Computed values

Formula & Case & Theory & d$_{NN}$(Li–O) at q = 0 [Å] & Li off-site displacement, q = 0 [Å] & d$_{NN}$(Li–O) at q = -2 [Å] & Li off-site displacement, q = -2 [Å] & d$_{NN}$(Li–O) at q = -3 [Å] & Li off-site displacement, q = -3 [Å] \\
\hline
zircon (ZrSiO$_4$) & Li replacing Si (LiSi) & DD-RSH-CAM & 1.76 & 1.66 & 1.78 & 0.16 & 1.81 & 0.01 \\